Computed values

Q: What does DFT-LDA give for MgBeSi2As4 in I-4 (-3% biaxial strain in the (001) plane, other dimensions held)?
A: The direction-averaged hole mass m$_{h}$ (harmonic mean) is 0.251 m_0, the strain energy E$_{s}$ is 20.88 meV/atom and the direction-averaged in-plane stress σ$_{ip}$ (positive for tension) is -5.678 GPa.

Q: What does r2SCAN meta-GGA give for TiZr$_{4}$ScSi$_{4}$ in P4/m?
A: The C$_{33}$ is 210.1 GPa, the C$_{44}$ is 117.0 GPa, the VRH Poisson's ratio is 0.222, the longitudinal sound speed in the polycrystalline material is 6.998 km/s, the speed of sound (shear waves, polycrystal) is 4.183 km/s and the Debye temperature from elastic wave velocities is 523.6 K.

Task: estimate the LDA+SOC result for Al$_{3}$Fe$_{2}$RhHf$_{3}$ in P-62m.
Answer: electronic density of states near the Fermi level (within about 0.2 eV) 0.783 states/eV per atom

Task: estimate the CHGNet 0.3.0 (machine-learned potential) result for ordered Mg$_{0.5}$Zn$_{0.5}$TeO$_{4}$ in P2.
Answer: lowest zone-center optical phonon frequency (negative if imaginary) 90.43 cm-1

Q: What does PET-MAD-S 1.6 (machine-learned potential) give for ordered Ga$_{0.5}$Al$_{0.5}$As in R3m?
A: The atomic volume is 22.9 Å^3/atom.

Q: What does r2SCAN meta-GGA give for ordered Ga$_{0.75}$Al$_{0.25}$P$_{0.25}$Sb$_{0.75}$ in R3m ((0001) biaxial strain, ε$_{∥}$ = +1%, ε$_{⊥}$ = 0)?
A: The average nearest-neighbor distance is 2.561 Å, the distance from aluminum to the closest atom in its first coordination shell is 2.370 Å and the longest Al bond length in the first coordination shell is 2.646 Å.

Task: estimate the r2SCAN meta-GGA result for NbMo$_{4}$ in I4/m.
Answer: ρ 9.831 g/cm^3, average nearest-neighbor distance 2.741 Å, lattice parameter a 7.114 Å, cell length c 3.182 Å and mean distance between the niobium site and the 8 closest atoms 2.773 Å

Task: estimate the DFT-LDA result for Au3AsS4 in I-42m.
Answer: electronic density of states near the Fermi level (within about 0.2 eV) 0.199 states/eV per atom

Experiment gives Xe (Fm-3m) a = 6.24 Å (fcc). Experiment gives Xe (solid, Fm-3m) a density of 3.6 g/cm³.
Task: estimate the HSE06+D3 result for Xe in Fm-3m.
Answer: lattice parameter a 6.601 Å, ρ 3.032 g/cm^3 and average nearest-neighbor distance 4.667 Å

Task: estimate the DFT-LDA result for Al$_{6}$MnGe$_{2}$ in P-62m.
Answer: atomic volume 15.4 Å^3/atom

Task: estimate the DFT (PBEsol) result for PbAu$_{4}$ in I4/m.
Answer: atomic volume 19.4 Å^3/atom

Q: What does r²SCAN+rVV10 give for ordered In$_{0.5}$Ga$_{0.5}$P$_{0.75}$As$_{0.25}$ in R3m?
A: The calculated E$_{g}$^dir is 0.855 eV.